When Fe3Sn in I4/mmm is calculated with r2SCAN, the average imaginary part of the interband relative permittivity (800–2500 nm) is 21.